Simulation summary

Within PET-OMAD-S+D3(BJ) (machine-learned potential), YZnSbS (R-3m) is found to have an elastic constant C11 of 95.99 GPa, an elastic constant C12 of 60.78 GPa, an elastic constant C13 of 45.38 GPa, an elastic constant C33 of 106.5 GPa and an elastic constant C44 of -14.19 GPa.

Within PET-OMat-S (machine-learned potential), InAgSeTe (R-3m) is found to have an elastic constant C11 of 38.26 GPa, an elastic constant C12 of 53.66 GPa, an elastic constant C13 of 13.77 GPa, an elastic constant C33 of 34.32 GPa and an elastic constant C44 of 3.18 GPa.